Computed values

[G0W0@ωB97X-D3(BJ)//ωB97X-D3(BJ)] gaseous HF, name: hydrogen fluoride: ionisation energy of occupied level 1, counted from the highest, degenerate levels grouped = 16.0 eV, ionisation energy of occupied level 2, counted from the highest, degenerate levels grouped = 19.9 eV
[G0W0@ωB97X-D3(BJ)//ωB97X-D3(BJ)] gaseous Si3Cl8, name: octachlorotrisilane: ionisation energy of occupied level 1, counted from the highest, degenerate levels grouped = 10.3 eV, ionisation energy of occupied level 2, counted from the highest, degenerate levels grouped = 11.7 eV, ionisation energy of occupied level 3, counted from the highest, degenerate levels grouped = 12.1 eV, ionisation energy of occupied level 4, counted from the highest, degenerate levels grouped = 12.3 eV, ionisation energy of occupied level 5, counted from the highest, degenerate levels grouped = 12.6 eV, ionisation energy of occupied level 6, counted from the highest, degenerate levels grouped = 13.0 eV
[G0W0@ωB97X-D3(BJ)//ωB97X-D3(BJ)] gaseous OSiMe3, name: trimethylsiloxyl radical (remark: not checked against measurements): ionisation energy of occupied level 1, counted from the highest, degenerate levels grouped = 10.6 eV, ionisation energy of occupied level 2, counted from the highest, degenerate levels grouped = 10.9 eV, ionisation energy of occupied level 3, counted from the highest, degenerate levels grouped = 11.2 eV, ionisation energy of occupied level 4, counted from the highest, degenerate levels grouped = 11.5 eV, ionisation energy of occupied level 5, counted from the highest, degenerate levels grouped = 12.3 eV, ionisation energy of occupied level 6, counted from the highest, degenerate levels grouped = 12.6 eV
[G0W0@ωB97X-D3(BJ)//ωB97X-D3(BJ)] gaseous Hf(vinyl)(NMe2)3, name: tris(dimethylamido)(vinyl)hafnium (remark: not checked against measurements): ionisation energy of occupied level 1, counted from the highest, degenerate levels grouped = 8.2 eV, ionisation energy of occupied level 2, counted from the highest, degenerate levels grouped = 8.4 eV, ionisation energy of occupied level 3, counted from the highest, degenerate levels grouped = 9.3 eV, ionisation energy of occupied level 4, counted from the highest, degenerate levels grouped = 9.5 eV, ionisation energy of occupied level 5, counted from the highest, degenerate levels grouped = 11.1 eV, ionisation energy of occupied level 6, counted from the highest, degenerate levels grouped = 13.0 eV